Relaxed structures from a DFT study of B on N's site next to interstitial H in BN (P63/mmc); at the measured lattice

They can include metastable forms, forms that only their symmetry keeps from distorting, and reference structures, such as a clean host or a free molecule. Many lattices were held, and may come from another functional. Learned potentials proposed many of the starting structures, and made any amorphous part.

A supercell with the defect (49 B, 1 H and 47 N atoms, net moment 1 μB), relaxed in r2SCAN:
97
Lattice="7.512 0 6.661 -7.512 0 6.661 0 -8.6741 -6.661" pbc="T T T"
N -1.237 -7.942 -4.988
B 0.016 -7.222 -4.981
B -1.266 -7.944 -1.664
B 1.237 -7.944 -1.661
N -2.518 -7.221 -1.661
N -0.013 -7.222 -1.667
B -2.518 -5.776 -1.657
B -0.014 -5.776 -1.665
N -1.265 -5.053 -1.667
N 1.238 -5.053 -1.661
B 1.237 -3.608 -1.659
N -0.013 -2.884 -1.663
B -3.77 -7.944 -1.65
B 3.741 -7.944 -1.637
N 2.49 -7.221 -1.65
B 2.488 -5.776 -1.639
N -3.74 -7.944 1.643
N -5 -5.781 1.639
N -2.517 -5.781 1.647
B -3.76 -5.055 1.616
B 3.797 -5.052 1.643
N -3.741 -3.609 1.617
N -1.247 -3.567 1.648
N 1.303 -3.553 1.643
N 3.784 -3.606 1.633
B -2.501 -2.86 1.608
B 2.549 -2.853 1.619
N -2.493 -1.423 1.618
N 0.017 -1.425 1.648
N 2.531 -1.418 1.63
B -1.236 -0.708 1.648
N -1.259 -8.005 1.653
N 1.275 -7.992 1.676
N -6.244 -7.941 1.669
N 3.766 -7.94 1.653
B -4.992 -7.224 1.651
B -2.487 -7.237 1.659
B 2.511 -7.22 1.68
B 5.023 -7.221 1.665
N 2.554 -5.763 1.668
N 5.039 -5.779 1.663
B -6.246 -5.059 1.664
B 0.028 -2.864 1.656
B 1.273 -0.707 1.651
B -0.005 -7.343 1.837
B -1.346 -4.98 1.829
B 1.353 -4.97 1.817
B 0.072 -5.81 2.242
H -0.753 -5.339 3.028
N 2.49 -7.221 5.049
N 3.742 -5.053 5.022
B -3.772 -3.607 5.038
B 3.742 -3.607 5.011
B 6.246 -3.608 4.996
N -5.022 -2.884 5.006
N -2.518 -2.884 5.047
N 2.49 -2.885 5.02
N 4.994 -2.884 4.996
B -5.023 -1.439 5.007
B -2.518 -1.438 5.013
B -0.015 -1.439 5.019
B 2.489 -1.439 5.003
B 4.994 -1.439 5.005
N -6.274 -0.715 5.025
N -3.77 -0.716 5
N -1.266 -0.716 5.003
N 1.238 -0.716 5
N 3.743 -0.715 5
N 6.247 -0.715 5.027
B -1.266 -7.945 5.083
B 1.238 -7.945 5.071
N -2.517 -7.221 5.071
N -0.013 -7.223 5.14
B -2.522 -5.776 5.113
B 2.49 -5.776 5.068
N -3.77 -5.053 5.054
N 1.24 -5.052 5.133
B -1.268 -3.605 5.107
B 1.238 -3.607 5.076
N -0.014 -2.885 5.064
B -0.012 -5.777 5.165
N -1.268 -5.051 5.181
N 0.019 -5.781 8.349
B -1.227 -5.059 8.337
N -1.23 -3.618 8.327
N 1.272 -3.618 8.319
B -2.481 -2.898 8.304
B 0.021 -2.901 8.317
B 2.523 -2.895 8.292
N -2.494 -1.461 8.288
N 0.018 -1.464 8.297
N 2.528 -1.456 8.28
B -1.244 -0.76 8.285
B -3.731 -0.713 8.295
B 1.277 -0.749 8.291
B 3.766 -0.711 8.29
B -0.014 -1.439 11.677

A supercell with the defect (49 B, 1 H and 47 N atoms, net moment 1 μB), relaxed in HSE06:
97
Lattice="7.512 0 6.661 -7.512 0 6.661 0 -8.6741 -6.661" pbc="T T T"
N -1.238 -7.942 -4.991
B 0.015 -7.223 -4.987
B -1.265 -7.943 -1.656
B 1.238 -7.943 -1.653
N -2.517 -7.221 -1.654
N -0.013 -7.221 -1.659
B -2.517 -5.775 -1.65
B -0.014 -5.775 -1.656
N -1.265 -5.052 -1.657
N 1.239 -5.052 -1.653
B 1.238 -3.607 -1.652
N -0.013 -2.884 -1.655
B -3.769 -7.943 -1.647
B 3.742 -7.944 -1.636
N 2.491 -7.221 -1.645
B 2.489 -5.775 -1.635
N -3.741 -7.944 1.649
N -5.003 -5.781 1.639
B -3.763 -5.056 1.623
B 3.799 -5.052 1.642
N -3.742 -3.61 1.624
N 1.304 -3.55 1.65
N 3.784 -3.606 1.635
B -2.503 -2.858 1.619
B 2.549 -2.851 1.626
N -2.495 -1.422 1.626
N 2.531 -1.417 1.637
N -1.262 -8.009 1.661
N 1.275 -7.996 1.674
N -6.245 -7.942 1.666
N 3.765 -7.94 1.655
B -4.994 -7.224 1.653
B -2.488 -7.237 1.667
B 2.511 -7.22 1.677
B 5.022 -7.222 1.663
N -2.522 -5.781 1.659
N 2.556 -5.763 1.664
N 5.039 -5.78 1.659
B -6.247 -5.06 1.66
N -1.251 -3.564 1.66
B 0.027 -2.864 1.665
N 0.016 -1.426 1.655
B -1.238 -0.708 1.652
B 1.272 -0.708 1.654
B -0.005 -7.351 1.823
B -1.352 -4.978 1.831
B 1.36 -4.968 1.802
B 0.069 -5.809 2.197
H -0.743 -5.344 3.006
N 2.491 -7.221 5.043
N 3.743 -5.052 5.024
B -3.771 -3.606 5.038
B 3.743 -3.607 5.016
B 6.247 -3.607 5.004
N -5.021 -2.884 5.011
N -2.517 -2.884 5.045
N 2.491 -2.884 5.023
N 4.995 -2.884 5.004
B -5.021 -1.438 5.012
B -2.517 -1.438 5.017
B -0.014 -1.438 5.022
B 2.49 -1.438 5.01
B 4.995 -1.438 5.011
N -6.273 -0.715 5.025
N -3.769 -0.715 5.006
N -1.265 -0.716 5.009
N 1.239 -0.716 5.007
N 3.743 -0.715 5.007
N 6.247 -0.715 5.028
B -1.266 -7.945 5.071
B 1.239 -7.944 5.061
N -2.517 -7.22 5.063
N -0.012 -7.222 5.115
B -2.521 -5.776 5.098
B -0.011 -5.777 5.137
B 2.492 -5.776 5.059
N -3.769 -5.052 5.051
N 1.241 -5.052 5.11
B -1.267 -3.604 5.094
B 1.239 -3.606 5.066
N -0.013 -2.884 5.057
N -1.267 -5.051 5.151
N 0.018 -5.782 8.341
B -1.228 -5.06 8.33
N -1.231 -3.619 8.323
N 1.27 -3.619 8.316
B -2.482 -2.899 8.305
B 0.02 -2.902 8.315
B 2.521 -2.896 8.296
N -2.496 -1.462 8.295
N 0.017 -1.466 8.3
N 2.527 -1.458 8.287
B -1.246 -0.763 8.293
B 1.276 -0.752 8.295
B -3.731 -0.713 8.302
B 3.765 -0.711 8.296
B -0.013 -1.438 11.68

A supercell with the defect (49 B, 1 H and 47 N atoms, net moment 1 μB), relaxed in PBEsol:
97
Lattice="7.512 0 6.661 -7.512 0 6.661 0 -8.6741 -6.661" pbc="T T T"
N -1.231 -7.938 -5
B 0.024 -7.219 -4.995
B -1.273 -7.947 -1.667
B 1.23 -7.947 -1.662
N -2.525 -7.225 -1.663
N -0.021 -7.225 -1.672
B -2.525 -5.779 -1.659
B -0.021 -5.779 -1.671
N -1.272 -5.056 -1.672
N 1.231 -5.056 -1.664
B 1.23 -3.611 -1.66
N -0.021 -2.887 -1.665
B -3.777 -7.947 -1.649
B 3.733 -7.947 -1.631
N 2.483 -7.224 -1.647
B 2.481 -5.779 -1.635
N -3.73 -7.941 1.632
N 3.771 -7.937 1.647
B -4.983 -7.22 1.636
N -4.988 -5.777 1.62
B -6.236 -5.056 1.646
B -3.744 -5.053 1.601
B 3.799 -5.05 1.637
N -3.73 -3.607 1.6
N 1.306 -3.553 1.644
N 3.789 -3.604 1.621
B -2.49 -2.86 1.595
B 2.553 -2.852 1.607
N -2.485 -1.421 1.601
N 0.025 -1.422 1.639
N 2.538 -1.416 1.614
B -1.229 -0.704 1.636
B 1.281 -0.704 1.637
N -1.248 -7.999 1.673
N 1.28 -7.987 1.7
N -6.236 -7.938 1.654
B -2.476 -7.232 1.664
B 2.516 -7.217 1.693
B 5.029 -7.218 1.655
N -2.499 -5.778 1.651
N 2.552 -5.761 1.679
N 5.042 -5.776 1.652
N -1.236 -3.567 1.651
B 0.034 -2.861 1.656
B -1.317 -4.984 1.85
B 1.35 -4.969 1.844
B 0.003 -7.336 1.891
B 0.079 -5.807 2.328
H -0.784 -5.322 3.091
N 3.735 -5.056 5.023
B -3.779 -3.61 5.045
B 3.734 -3.611 5.012
B 6.239 -3.611 4.993
N -5.029 -2.887 5.008
N 2.482 -2.888 5.023
N 4.987 -2.887 4.994
B -5.03 -1.442 5.01
B -2.526 -1.441 5.018
B -0.022 -1.442 5.022
B 2.482 -1.442 5.006
B 4.986 -1.442 5.008
N -6.281 -0.719 5.029
N -3.777 -0.719 5.002
N -1.273 -0.719 5.005
N 1.231 -0.72 5.001
N 3.735 -0.718 5.004
N 6.239 -0.718 5.032
B -1.274 -7.949 5.092
B 1.231 -7.948 5.077
N -2.525 -7.224 5.082
N -0.02 -7.227 5.148
N 2.483 -7.224 5.052
B -2.53 -5.779 5.124
B 2.484 -5.779 5.071
N -3.778 -5.056 5.063
N 1.233 -5.055 5.136
B -1.275 -3.607 5.118
B 1.231 -3.61 5.081
N -2.525 -2.887 5.056
N -0.021 -2.888 5.071
B -0.019 -5.781 5.165
N -1.276 -5.054 5.188
N 0.027 -5.777 8.334
B -1.221 -5.056 8.321
N -1.223 -3.615 8.311
N 1.281 -3.615 8.3
B -2.475 -2.895 8.287
B 0.029 -2.898 8.302
B 2.532 -2.892 8.272
N -2.486 -1.457 8.272
N 0.026 -1.461 8.29
N 2.535 -1.453 8.263
B -1.235 -0.754 8.282
B -3.723 -0.709 8.28
B 1.283 -0.744 8.289
B 3.774 -0.708 8.276
B -0.022 -1.442 11.68

A supercell with the defect (49 B, 1 H and 47 N atoms, net moment 1 μB), relaxed in RPBE:
97
Lattice="7.512 0 6.661 -7.512 0 6.661 0 -8.6741 -6.661" pbc="T T T"
N -1.239 -7.941 -4.978
B 0.016 -7.222 -4.968
B -3.769 -7.945 -1.659
B -1.265 -7.945 -1.668
B 1.238 -7.945 -1.663
N -2.517 -7.223 -1.666
N -0.013 -7.222 -1.664
N 2.491 -7.222 -1.652
B -2.517 -5.777 -1.66
B -0.014 -5.777 -1.663
N -1.264 -5.054 -1.667
N 1.239 -5.054 -1.66
B 1.238 -3.609 -1.666
N -0.013 -2.885 -1.674
B 3.742 -7.945 -1.643
B 2.489 -5.777 -1.638
N -3.739 -7.943 1.64
N -4.997 -5.78 1.642
N -2.508 -5.781 1.638
B -3.753 -5.055 1.609
B 3.791 -5.052 1.646
N -3.738 -3.609 1.609
N -1.242 -3.572 1.635
N 1.298 -3.557 1.634
N 3.781 -3.606 1.631
B -2.497 -2.864 1.596
B 0.027 -2.865 1.647
B 2.545 -2.856 1.609
N -2.493 -1.424 1.608
N 0.017 -1.425 1.644
N 2.53 -1.419 1.62
B -1.237 -0.707 1.647
B 1.273 -0.707 1.648
N -1.256 -7.999 1.656
N 1.271 -7.985 1.687
N -6.244 -7.941 1.676
N 3.763 -7.939 1.656
B -4.991 -7.223 1.654
B -2.486 -7.235 1.657
B 2.508 -7.219 1.69
B 5.021 -7.22 1.674
N 2.544 -5.763 1.675
N 5.035 -5.778 1.674
B -6.244 -5.058 1.675
B 6.283 -5.058 1.689
B -1.326 -4.989 1.836
B 1.341 -4.972 1.84
B -0.007 -7.333 1.873
B 0.07 -5.808 2.318
H -0.785 -5.32 3.072
N 2.491 -7.222 5.046
N 3.743 -5.054 5.016
B -3.771 -3.608 5.032
B 3.743 -3.608 5
B 6.247 -3.609 4.988
N -5.02 -2.885 4.992
N -2.517 -2.886 5.041
N 2.491 -2.886 5.008
N 4.995 -2.885 4.98
B -5.021 -1.44 4.992
B -2.517 -1.44 5.001
B -0.014 -1.44 5.012
B 2.49 -1.44 4.99
B 4.995 -1.439 4.99
N -6.273 -0.716 5.014
N -3.768 -0.717 4.983
N -1.264 -0.718 4.993
N 1.239 -0.717 4.991
N 3.743 -0.716 4.984
N 6.248 -0.716 5.016
B -1.265 -7.947 5.085
B 1.239 -7.946 5.07
N -2.516 -7.222 5.075
B -2.521 -5.777 5.124
B 2.492 -5.777 5.069
N -3.769 -5.054 5.056
N 1.242 -5.053 5.142
B -1.267 -3.606 5.115
B 1.239 -3.608 5.076
N -0.013 -2.886 5.064
N -0.012 -7.225 5.151
B -0.011 -5.779 5.175
N -1.268 -5.052 5.202
N -1.231 -3.617 8.337
N 1.273 -3.617 8.326
B -2.482 -2.896 8.303
B 0.021 -2.899 8.323
B 2.524 -2.894 8.288
N -2.494 -1.458 8.28
N 0.018 -1.462 8.297
N 2.527 -1.454 8.272
B -1.243 -0.755 8.282
B -3.731 -0.712 8.288
B 1.275 -0.744 8.291
B 3.766 -0.71 8.285
N 0.019 -5.78 8.368
B -0.013 -1.44 11.666
